Computed values

Within PBE+D3(BJ), Cl8 Sb1 Ta1 (#65) (at 2 GPa) is found to have a hole eff. mass (directional harmonic avg.) of 0.773 m_e.

Within DFT-PBE, C1 Mn1 Mo1 N1 (#187) is found to have an electronic density of states near the Fermi level (within about 0.2 eV) of 0.650 states/eV per atom, a spin polarisation near the Fermi level of -9.92 % and a highest spin moment of any atom of 2.388 μB.

A 2D form of Mo1 S1 Se1 was studied in DFT (r2SCAN) (remark: doubtful), where its electron affinity χ equals 3.90 eV.

Within DFT-PBE, Zr3Si5Ge8 (Pmm2) is found to have an electronic density of states near the Fermi level (within about 0.4 eV) of 0.544 states/eV per atom.

Bi1 Ca4 O1 P1 (#107) was studied in DFT-PBE, where its bulk modulus B equals 48 GPa.

Within DFT (r2SCAN), Ge1 O8 Si2 Ti1 (#71) ((100) plane strained biaxially by +2%, remaining dimensions unchanged) is found to have an electron band mass of 1.08 m_e.

Within DFT (r2SCAN), N7 Ti4 V3 (#12) (+2% [100] uniaxial strain) is found to have an electronic density of states near the Fermi level (within about 0.4 eV) of 0.473 states/eV per atom, a strain energy E$_s$ of 4.685 meV atom⁻¹ and a uniaxial stress (+ tensile, − compressive) of 8.065 GPa.

Within DFT-PBEsol, La1 Na1 O6 Ti2 (#123) (strained +2.25% in shear between [110] and [001]) is found to have a strain energy E$_s$ of 1.548 meV atom⁻¹ and a shearing stress of 1.908 GPa.

Al2 Ti1 (#65) (+2.25% axial strain along [001] at fixed cross-section) was studied in PET-OMat-S (machine-learned potential), where its lowest zone-centre optic mode frequency (negative when imaginary) equals 190.6 cm⁻¹.

Within PET-OMat-S (machine-learned potential), N8 Pb3 Si3 (#174) (remark: without LO-TO splitting) is found to have a highest phonon wavenumber at q = 0 (without LO–TO splitting) of 867 cm⁻¹.

Within DFT (r2SCAN), Fe2 O6 Sr1 Zr1 (#123) is found to have a net magnetization of 0.59 μB per atom.

Within DFT-PBEsol, rock-salt SrS (at 1.5 GPa) is found to have an electron band mass of 0.39 m_e.